Within LDA, K2PbSnBi2 (#156) is found to have a formation enthalpy of -0.30 eV atom⁻¹.
Ta4MoPd (#123) was studied in HSE06 (remark: doubtful: it includes the strain energy of another functional's geometry), where its formation enthalpy equals -0.18 eV atom⁻¹.
Ti2CO (#164) was studied in LDA, where its formation enthalpy equals -1.92 eV atom⁻¹.
Within PBEsol, LaCu2Sn3 (#191) (cell parameters taken from LaCu2Ga3) (remark: without LO-TO splitting) is found to have a highest-frequency Γ mode without LO–TO splitting of 357 cm-1.
Within SCAN, HfRuIr6 (P4/mmm) is found to have a V/N of 14.2 Å^3/atom.
Al3Ni2 (Immm) (+1% biaxial strain in the (100) plane) was studied in r2SCAN, where its DOS near EF (about ±0.2 eV) equals 0.421 states/eV per atom, its strain energy per atom equals 2.093 meV per atom and its direction-averaged in-plane stress σip (positive for tension) equals 2.487 GPa.
Nb2B (#160) was studied in PBEsol, where its formation enthalpy equals -0.28 eV atom⁻¹.
VWO2 (#166) was studied in HSE06 (remark: without LO-TO splitting), where its highest-frequency Γ mode without LO–TO splitting equals 642 cm-1.
When unstrained BN (hexagonal, P63/mmc) is measured, the band gap is 6.4 eV (approximate). h-boron nitride (#194) (+3.6% [1-100] uniaxial strain) was studied in HSE06, where its calculated band gap equals 5.24 eV.
Within PBEsol, Cs2HfBr5I (#107) (-1% [110] uniaxial strain) is found to have a V/N of 36.3 Å^3/atom.
Ca4MgTe5 (#71) (+2% biaxial strain parallel to (001)) was studied in r2SCAN (remark: without LO-TO splitting), where its highest-frequency Γ mode without LO–TO splitting equals 212 cm-1.
GaSnIO6 (#149) was studied in HSE06, where its calculated band gap equals 1.97 eV.
Within r2SCAN, ordered Zn1.5Cd0.5OS (#5) (+1% biaxial strain parallel to (001)) is found to have a calculated direct band gap of 1.348 eV.
Within PBEsol, MoIn4 (#229) is found to have a calculated band gap of 0.00 eV.
Within HSE06, RbSbTe2 (#166) is found to have a formation enthalpy of -0.56 eV atom⁻¹.
VW (#166) (superlattice period 4 + 4) was studied in HSE12s+SOC, where its calculated band gap equals 0.00 eV.